Simulation summary

| formula | space group | functional | remark | net magnetic moment μ [μB/atom] |
|---|---|---|---|---|
| Y2Zn2Te | R-3m | r²SCAN | - | 0.0 |
| trigonal LaCuCdAs2 (lanthanum copper cadmium arsenide) | P3m1 | r2SCAN+rVV10 | - | 0.0 |
| tetragonal Y4Bi2O (yttrium bismuth oxide) | I4/mmm | r²SCAN | - | 0.0 |
| B2 MnZn | Pm-3m | OFR2 | - | 0.0 |
| Ba8Rh7SbF40 | P-1 | r²SCAN | - | 0.0 |
| Gd3SnN | Pm-3m | r²SCAN | the magnetic order is undecided | 0.0 |
| orthorhombic Co3ZnGa4 intermetallic | Pmmm | r²SCAN | - | 0.0 |
| brookite TiO2 | Pbca | r2SCAN+rVV10 | - | 0.0 |
| monoclinic Mg2Pd8Sb (magnesium palladium antimonide) | C2/m | r²SCAN | - | 0.0 |
| orthorhombic Mn3FeGe2 (manganese iron germanide) | Ibam | r²SCAN | - | 0.0 |
| trigonal Ba2Cd6In intermetallic | P-3m1 | r2SCAN+rVV10 | - | 0.0 |
| YHf3N4 | C2/m | r²SCAN | - | 0.0 |
| Cr2GeC MAX phase | P63/mmc | r²SCAN | - | 0.0 |
| Li3RhH4 | Cmcm | r²SCAN | - | 0.0 |
| trigonal NaNb2TeSe3 | P3m1 | r2SCAN+rVV10 | the magnetic order is undecided | 0.0 |
| tetragonal Mg5SeS4 | I4/mmm | r²SCAN | - | 0.0 |